Compound; Symmetry; Case; Method; Remark; Result
Pd diffusion along the Σ5 (310)[001] symmetric tilt grain boundary in fcc Cu; -; -; RPBE; the same calculation in r2SCAN missed its lab check; "Pd_Cu–V_Cu pair migration barrier along [001] 0.81 eV; Pd_Cu–V_Cu pair migration barrier along [1-30] 0.97 eV; energy barrier for Pd interstitial or interstitialcy migration along [001] 0.95 eV; energy barrier for Pd interstitial or interstitialcy migration along [1-30] 1.03 eV"
hydroxylated bixbyite Y2O3(111) surface with a bridging OH density of 3.1 nm⁻²; -; reaction O-H* + AlMe3 → O-AlMe2* + CH4 (first ligand exchange), 1.94 nm² simulation cell; ωB97M-V//r2SCAN+rVV10; not checked against measurements; "E_ads before reaction (negative = bound) -2.79 eV; reaction energy with both reactants and products at infinite separation -1.94 eV; energy of reaction from isolated reactants to isolated products, at the best site identified -2.65 eV; pre-desorption reaction energy, from separated reactants to adsorbed products -2.15 eV; desorption energy E_des (gaseous product) 0.21 eV"
bare Si(111)-(2×2) with adatoms and rest atoms, with adsorbed CH4; -; not dissociated, surface concentration 0.65E14 cm-2; r2SCAN+rVV10; -; "adsorbate net charge from Bader analysis -0.02 e; adsorbate-induced shift of the vacuum level -0.04 eV"
nickel monoaluminide; Pm-3m; Si-O pair (Si on Al's site and O off-centre on a vacant Ni site), CsCl structure, 108-atom host supercell; PBEsol on rescaled r2SCAN geometries; "not checked against measurements; may include binding to the vacancy beside O; only an order of magnitude, with no vibrational entropy"; "log₁₀ K_pair at 100 °C (dilute-limit equilibrium ratio of pair concentration to the product of isolated-solute concentrations, all per host atom) 1.9; log₁₀ K_pair at 400 °C (dilute-limit equilibrium ratio of pair concentration to the product of isolated-solute concentrations, all per host atom) 1.7"
a free-standing (101) film of 6 cation layers cut from anatase (I41/amd) TiO2; -; 2×1 cell, bare, doped with 1 Ce for Ti per 39 Å² cell, dopants in the outermost cation layer; r2SCAN+rVV10; not checked against measurements; "mean effective coordination number (ECoN) of Ce 4.8; mean distance from Ce to its bonded neighbours 2.150 angstrom; average atoms-in-molecules (AIM) charge on cerium 2.35 e; average change in bond vectors far from the dopants 0.01 angstrom"
a-HfO2 with OH coverage of 6.7 nm⁻²; -; "surface Hf atom (bonded to 7 O and H; 3.7 Å below the adsorbate-free surface's top heavy atom) beside intact adsorbed AlHMe2, coverage = 0.84/nm2"; HSE06 ΔSCF on r2SCAN+rVV10 geometries; "its lab check passed, but had no case like this; one small patch, and a learned potential made the glass; its calibration, in a metal, may not carry over; less sure for a transition metal in a compound"; Hf 4f7/2 core-level binding energy (CLBE, from the surface's pre-adsorption vacuum level, aligned to one measured peak) 20.83 eV
w-aluminium nitride; -; complex of a magnesium-for-aluminum substitution and an yttrium-for-aluminum substitution, charge +1, spin 1, about C1 symmetry, nucleus: Al with 4 N at 1.86 to 1.90 Å, 3.31 Å from the atom with the most spin; DD-PBE0 on HSE06 geometries; -; "e²qQ/h of ²⁷Al 5.16 MHz; spin-up minus spin-down electron count in the atom's Voronoi cell -0.006 electrons"
non-crystalline In-Zn oxide of metal composition In:Zn = 1:2; -; "Zn atom (neighbours O at 1.91, 1.96, 2.01 and 2.01 Å; nearest metal In at 2.86 Å; 2.46 Å from the defect) at interstitial H (charge +1; as a hydroxyl; nearest metals Zn at 2.4 Å, Zn at 2.5 Å, Zn at 2.6 Å, In at 2.7 Å and Zn at 3.0 Å)"; LAK on r2SCAN geometries; "such values missed their lab check; a learned potential made the glass"; "⁶⁷Zn quadrupole coupling C_Q (eQV_zz/h) -17.4 MHz; ηQ 0.85"
α-quartz GeO2; P3121; interstitial H next to interstitial H, charge +1, spin 1/2, about C1 symmetry, nucleus: O with 2 Ge at 1.75 to 1.79 Å, 1.79 Å from the atom with the most spin; r2SCAN on HSE06 geometries; "this charge is never the stable one; in a test radical the isotropic part was over 25% off the all-electron value"; "isotropic part of the ¹⁷O hyperfine tensor -68.1 MHz; ¹⁷O anisotropic hfi parameter (A∥ − a)/2 -33.0 MHz"
zinc-blende gallium(III) arsenide; -; complex of a tellurium-for-arsenic substitution and an arsenic vacancy, net spin moment: 1 μB for charge +1, 0 μB for charge 0; HSE06; "one charge is never the lowest (negative U); from an extrapolated curve; such values missed their lab check"; Franck–Condon shift dFC in charge state +1, from the geometry of charge state 0 0.42 eV
tungsten monocarbide; P-6m2; N trapped at a vacancy of W, N with 5 W and 1 C neighbors, host C shifted to off-lattice positions; r2SCAN+rVV10 on rescaled r2SCAN geometries; not checked against measurements; "ZPE-uncorrected E_bind(N_i–vacancy) with attraction taken as positive 4.57 eV; trapping energy of interstitial nitrogen at the vacancy (positive if trapping is favourable, including r2SCAN zero-point energy) 4.63 eV"
nickel monosilicide; Pnma; vanadium-for-nickel substitution; r2SCAN; -; "net Bader charge of vanadium 0.86 e; local magnetic moment on V 0.69 Bohr magnetons; trace of the relaxation volume tensor 5.3 Å³; minimum V-Si distance 2.33 angstrom; minimum V-Ni distance 2.62 angstrom"
InP; F-43m; In on P's site at the P core of the 90° Shockley partial, Burgers vector 1/6⟨112⟩, line along ⟨110⟩, glide plane (111), core structure: glide set, with the double-period reconstruction, one defect per 16.7 Å of line; HSE06 on r2SCAN geometries; not checked against measurements; "bulk defect level (0/-1) above Ev 0.97 eV; bulk defect level (-1/-2) above Ev 1.29 eV"
V_O filled by one H in amorphous In-Ti-O, In:Ti = 5:1; -; q = +1, H–In = 1.86 Å, nearest O at 2.65 Å from H; r2SCAN; "a learned potential made the glass; this method's wavenumbers just missed their lab check"; "maximum harmonic vibrational wavenumber of H 1350 cm-1; Bader charge of the hydrogen atom -0.49 e"
gas-phase dissociative ionization e⁻ + As(NH2)(OtBu)2 → As(OtBu)2 + NH2⁺ + 2 e⁻; -; -; B2GP-PLYP-D3(BJ)//ωB97X-D3(BJ); not checked against measurements; minimum energy thermochemically required for the reaction at 0 K 14.12 eV
the first intermediate in the aqueous cleavage of the Zr-O bond of Zr(OH)F2-OZr(OH)3 (a cluster model of ZrO2) by HF with H3O⁺; -; "3 further explicit waters, etchant at 1 mol/L, its parts already together, a path on which the metal first binds the new group; at this point: with the bond whole and a new group other than water on the metal"; ωB97M-V/SMD//B3LYP-D4; -; "Wiberg bond order between the central Zr and the leaving O 0.94; net atomic charge of the zirconium centre from intrinsic atomic orbitals 1.84 e; IAO partial charge of the leaving oxygen atom -0.78 e"
Si dangling bond (backed by two C and one O) with added H near the interface of SiO2 on 3C-SiC(001); -; 0.7 Å into the 3C-SiC from interface 1; r2SCAN; "one site in one model; this method missed its lab check"; "Si–H interatomic distance, q = 0 1.452 angstrom; harmonic Si–H stretching wavenumber in charge state 0 2418 cm-1; anharmonic ν(Si-H), q = 0 2361 cm-1; harmonic Si-D bond-stretching wavenumber, charge state q = 0 1740 cm-1; anharmonic Si-D stretching frequency, charge state 0 1710 cm-1"
monoclinic zirconium oxide; P2_1/c; lead-for-zirconium substitution, charge +1, spin 1/2, about C1 symmetry, nucleus: Zr with 7 O at 2.06 to 2.28 Å, 2.13 Å from the atom with the most spin; HSE06; -; "⁹¹Zr quadrupole coupling constant CQ -22.1 MHz; quadrupolar asymmetry parameter ηQ 0.49; spin-up minus spin-down electron count in the atom's Voronoi cell -0.007 electrons; l = 0 projected spin population in the atom's PAW sphere -0.001 electrons; d contribution to the site's PAW-sphere spin magnetisation -0.006 electrons"
adsorbed layer of P atoms on Rh(100); -; periodic surface cell of 1.16 square nanometres; rev-vdW-DF2; a forced packing, past saturation; "Φ(θ = 14.6 nm⁻²) 5.18 eV; q_Bader per adsorbate (average, 14.6 nm⁻²) 0.11 e; Φ(θ = 16.3 nm⁻²) 4.88 eV; q_Bader per adsorbate (average, 16.3 nm⁻²) 0.09 e"
amorphous Ni72Al18N10; -; melt-quenched, begun with parallel moments, atoms at rest, two spin channels in parallel; PBEsol + Kubo-Greenwood; "this method missed its lab check on glasses; spin mixing could raise it; a learned potential made the glass"; residual resistivity ρ0 125 μΩ cm
clean TiN(100) surface; -; ordered monolayer of the alkyne C12H5F17 (R-C≡CH → RCC* + ½ H2, R = 1H,1H,2H,2H-perfluorodecyl), packing density 3.74 molecules/nm², 2 per supercell; rev-vdW-DF2; "this kind of calculation missed its lab check; such changes were mostly too negative"; work function shift ΔΦ on coating 2.47 eV
gas-phase silylation reaction WOCl4 + Si2Cl6 → WO(SiCl3)Cl3 + SiCl4; -; -; ωB97X-D3(BJ); -; "length of the first reactant's tungsten–chlorine bond undergoing reaction 2.28 angstrom; W-Cl Mayer BO (reacting bond, reactant 1) 1.10; Hirshfeld stockholder charge of the first reactant's tungsten atom 0.69 e; Si–Si distance of the second reactant's reacting bond 2.31 angstrom; Si-Si Mayer bond order (reacting bond, second reactant) 0.90; q_Hirshfeld(Si) at the reaction site in reactant 2 0.24 e"
HfZrO4; Pc; Ta on Hf's site next to a vacancy of O, polar orthorhombic phase, Hf and Zr in alternate (001) planes, charge +1, on the O site with 2 Hf at 2.13 to 2.25 Å and 2 Zr at 2.13 to 2.26 Å; r2SCAN; -; Bader charge of one O atom 4.5 Å from the defect center -1.32 e
hydroxylated cubic bixbyite In2O3(111) (3.4 bridging OH/nm²); -; "C atom (in C2H3O2; bonded to 2 O and C) of reacted acetic acid (split into C2H3O2 (on In) and H (on O)), coverage = 0.56/nm2"; HSE06 ΔSCF on r2SCAN+rVV10 geometries; "not checked against measurements; other products may be lower; less sure, as electrons probably drifted into a level that the hole pulls down"; BE(C 1s) − BE(C 1s, C bonded to 2 O and C in AcOH gas) -2.13 eV